Computed values

dissociation of adsorbed CHCHCHCHC into adsorbed CHCCHCHC and H on Ni(111)
functional: optB88-vdW//rev-vdW-DF2
remark: the same calculation in rev-vdW-DF2 missed its lab check
E_TS − E_IS, with the adsorbed reactant as initial state: 0.76 eV

the CsCl-type NiAl(110) / 15.5 O atoms per nm² / CsCl-type NiAl(110) junction, listed from the bottom up, close-packed rows parallel
functional: DFT-r2SCAN
remark: an idealized interface; a lower structure may exist
mean Bader net charge q of the O atoms in the interfacial layer: -1.76 e
smallest distance between an oxygen atom and any aluminum atom: 1.76 angstrom
smallest distance between an oxygen atom and any nickel atom: 2.96 angstrom

polar o-phase (Pca21) ZrO₂ (011) film with 8 layers of metal ions and vacuum on both sides, c as the polar axis, uptake of 3 NH₃ per surface in a 38 Å² cell
functional: r2SCAN+rVV10
remark: not checked against measurements; it may have no barrier to the lower form; only metastable
expansion (+) or contraction (−) of the 1–2 cation layer spacing relative to bulk (numbering starts at the face the polarization points toward): -15.2 %
expansion (+) or contraction (−) of the 2–3 cation layer spacing relative to bulk (numbering starts at the face the polarization points toward): 8.5 %
expansion (+) or contraction (−) of the 3–4 cation layer spacing relative to bulk (numbering starts at the face the polarization points toward): -2.3 %
expansion (+) or contraction (−) of the 4–5 cation layer spacing relative to bulk (numbering starts at the face the polarization points toward): 3.5 %
expansion (+) or contraction (−) of the 5–6 cation layer spacing relative to bulk (numbering starts at the face the polarization points toward): -2.2 %
expansion (+) or contraction (−) of the 6–7 cation layer spacing relative to bulk (numbering starts at the face the polarization points toward): 3.2 %

monoclinic HfO2 (P21/c), interstitial Co, net spin 1 μB at charge +2 and 2 μB at charge +1
functional: r2SCAN + one-dimensional multiphonon theory with HSE06 coupling
remark: a lower electronic state was found; from an extrapolated curve; other routes probably dominate; such values missed their lab check badly, and real capture can be far faster
direct multiphonon electron capture cross-section at 300 K, charge state +2: 6.9e-21 cm²

gas-phase ligand exchange InCp + Al(CH3)3 → In(CH3) + Al(CH3)2Cp
functional: transition-state theory with Eckart tunneling on r2SCAN-D4//ωB97X-D3(BJ)
remark: not checked against measurements; a lower saddle may exist
log₁₀ of the second-order rate constant (cm³ molecule⁻¹ s⁻¹) in the infinite-pressure limit at 100 °C: -27.7
log₁₀ of the second-order rate constant (cm³ molecule⁻¹ s⁻¹) in the infinite-pressure limit at 200 °C: -24.9
log₁₀ of the second-order rate constant (cm³ molecule⁻¹ s⁻¹) in the infinite-pressure limit at 300 °C: -23.0
log₁₀ of the second-order rate constant (cm³ molecule⁻¹ s⁻¹) in the infinite-pressure limit at 400 °C: -21.6

gaseous RuClBr2, name: dibromochlororuthenium
functional: binary-encounter-Bethe (BEB) theory on Hartree-Fock orbitals with an ωB97M-V threshold
remark: not checked against measurements; Hartree-Fock's electronic state may differ from DFT's
total ionization cross section at an incident electron energy of 70 eV: 14.6 Å²
total ionization cross section at an incident electron energy of 100 eV: 14.0 Å²
total ionization cross section at an incident electron energy of 200 eV: 10.9 Å²
total ionization cross section at an incident electron energy of 500 eV: 6.36 Å²
total ionization cross section at an incident electron energy of 1000 eV: 3.84 Å²

gas-phase reaction SnCl3(dmae) → SnCl3 + dmae, dmae: 2-dimethylaminoethoxo
functional: ωB97M-V//PBE0-D3(BJ)
remark: not checked against measurements
bond dissociation enthalpy at 298 K: 363.5 kJ/mol
free energy change ΔG for the reaction at 298 K, 1 bar: 299 kJ/mol
free energy change ΔG for the reaction at 500 K, 1 bar: 254 kJ/mol
free energy change ΔG for the reaction at 700 K, 1 bar: 211 kJ/mol

alpha-AlF₃ (R3̄c), substitutional Mg on the Al site
functional: DD-RSH-CAM
remark: a lower state may be missing; this method missed its lab check on levels
ZPL of the conduction-band-to-defect transition (initial charge state 0): 10.92 eV
structural relaxation energy after a defect of charge 0 captures an electron: 2.71 eV
⟨ħω⟩ (e⁻ capture, initial q = 0): 55 meV
lower-bound estimate of the Huang–Rhys parameter S for electron trapping in charge state 0: 49.7
classical nonradiative multiphonon (NMP) barrier for electron capture in charge state 0: 6.21 eV
peak emission energy E_em for electron capture at charge 0 (if radiative): 8.20 eV

amorphous InGaZnO₄, Ga atom (with a share of the trapped electrons; neighbours O at 1.85, 1.90 and 1.93 Å; nearest metal In at 2.91 Å; 3.12 Å from the defect) at an O vacancy holding one H (charge -1; as H on metal; the missing O was bonded to 2 In and 1 Ga; nearest metals In at 1.9 Å, In at 2.5 Å, Ga at 3.1 Å, Ga at 3.7 Å and Ga at 3.8 Å)
functional: r2SCAN ΔSCF
remark: not checked against measurements; a learned potential made the glass; it may ionize in a larger cell; metals trap two of the electrons, and in HSE06 such forms are almost never as stable as charge +1; without the cell's charged background, about 0.2 eV higher per unit of positive charge
Ga 2p chemical shift in binding energy, referenced to the average of all Ga sites in the defect-free film: -1.05 eV

Pt(111) (clean surface), inhibitor layer of butanal (bound by butanal → C4H7O* + ½ H2), A = 1.67 nm² per cell
functional: RPBE//r2SCAN+rVV10
remark: r2SCAN+rVV10 missed its lab check on layers' densities and losses
saturation uptake per unit area, until sites run out or further molecules gain over 0.9 eV less than the first: 4.2 molecules per nm²

TaN (Fm3̄m), stretched along [110], otherwise unconstrained
functional: RPBE
remark: the same calculation in r2SCAN missed its lab check; in r2SCAN the structure is unstable, or nearly so, even before it's strained; earlier instabilities weren't tested
theoretical tensile strength, taken at the first true-stress peak: 9.96 GPa

gaseous FeCpCl(CO)⁻, quartet, anion of: carbonylchloro(cyclopentadienyl)iron
functional: ωB97X-D3(BJ)
remark: a ground state's spin is unsure
zero point energy (ZPE): 2.478 eV